Simulation summary

When RbAg3Se2 in C2/m, No. 12 is calculated with r2SCAN+SOC (remark: doubtful: it includes the strain energy of another functional's geometry), the formation energy from the elements is -0.52 eV atom⁻¹. We ran HSE06 on the LuAgSn(11-20) surface in P63mc, No. 186 (9.2-Å-thick slab) (remark: doubtful: it includes the strain energy of another functional's geometry) and found that its surface formation energy is 1.16 J/m^2. We ran Hartree-Fock on Mn substituting for Fe (site 2 of 2) in angelellite (Fe4As2O11) in P-1 (1 in 8) (remark: not the ground state) and found that its theoretical largest energy gap near the Fermi level is 13.19 eV and its theoretical ε(lowest unoccupied) − ε(highest occupied) is 13.19 eV. We ran r²SCAN on Ti4PdS8 in I-4m2 and found that its unit-cell parameter a is 7.085 angstrom, its c lattice constant is 10.01 angstrom, its mass per unit volume is 3.665 g/cm³, its average nearest-neighbour interatomic distance is 2.385 angstrom and its shortest interatomic distance d_min is 2.312 angstrom. When Au3Ag4 in Immm is calculated with MACE-MPA-0 (machine-learned potential), the formation energy from the elements is -0.05 eV atom⁻¹. When Mg on the In site (MgIn) in Hf2Pd3In in P-3m1, No. 164 (1/6 substitution) is calculated with r²SCAN, the unit-cell parameter a is 4.642 angstrom, the c lattice constant is 11.47 angstrom, the avg. dopant–NN distance (14 neighbors) is 3.013 angstrom and the volumetric strain based on volume per atom is -0.371 %. We ran LDA on the NaSnF2Cl(110) surface in P21/m, No. 11 (10.0-Å-thick slab) and found that its ionization energy is 6.13 eV. When FeRh2Pt in I-4m2, No. 119 is calculated with SevenNet-0 (machine-learned potential), the incompressibility is 216 GPa. We ran rVV10 on a neutral vacant Se site (VSe) (site 1 of 3) in Hf2Se3Te in C2/m, No. 12 (24-atom simulation cell, with respect to the elemental phases) and found that its E_f is 3.73 eV. When V2CGe in P63/mmc is calculated with HSEsol, the near-Fermi-level density of states (DOS, window half-width ≈ 0.2 eV) is 0.425 states/eV per atom. When the TaNiSi(100) surface in Pnma, No. 62 (6.2-Å-thick slab) is calculated with r²SCAN, the surface formation energy is 3.13 J/m^2. We ran GGA-PBEsol on the Cr5Ir(110) surface in P4/mmm, No. 123 (8.0-Å-thick slab) (remark: doubtful) and found that its workfunction is 5.11 eV. When Rh on the Nb site (RhNb) in ferroelectric lithium niobate in R3c, No. 161 (1/8 substitution) is calculated with r²SCAN, the net spin magnetic moment per cell is 2 Bohr magnetons and the maximum spin magnetic moment on a single atom is 0.916 Bohr magnetons. We ran GGA-PBEsol on neutral antisite Mn on the Cu sublattice (MnCu) (6-fold site) in MnCu2TeO6 in R3, No. 146 (40-site supercell) and found that its average outward displacement of the defect's nearest neighbors is -0.153 angstrom and its largest displacement of a host atom is 0.265 angstrom. When the Hf3Mn2Ir(110) surface in P4/mmm, No. 123 (8.9-Å-thick slab) is calculated with GAM, the total magnetic moment per atom is 0.54 μ_B/atom. When a two-dimensional (2D) nanosheet of TeAsI in P21/m, No. 11 (layer count 4) is calculated with HSE06+D3, the average nearest-neighbour interatomic distance is 2.800 angstrom, the vertical distance between the top and bottom atoms is 24.65 angstrom and the mean layer spacing is 6.951 angstrom.